Computed values

formula	symmetry	method	result
hexagonal TiSe2	P6_3mc	r²SCAN+rVV10	imaginary part of the dielectric constant due to interband transitions at 0.5 eV 4.2; imaginary part of the dielectric constant due to interband transitions at 0.75 eV 11; imaginary part of the dielectric constant due to interband transitions at 1 eV 12; imaginary part of the dielectric constant due to interband transitions at 1.25 eV 15; imaginary part of the dielectric constant due to interband transitions at 1.5 eV 27; imaginary part of the dielectric constant due to interband transitions at 2 eV 8.0
beta-Ti4Bi2O11	-	r²SCAN shifted to the HSE06 gap	optical absorption edge at 1 μm⁻¹ (direct transitions only) 4.19 eV; calculated E_onset − Eg 0.66 eV; optical absorption edge at 10 μm⁻¹ (direct transitions only) 4.48 eV; α_dir(589 nm) 0.00 per μm; theoretical maximum power conversion efficiency of a 0.5 μm thick solar cell from direct absorption 0.0 %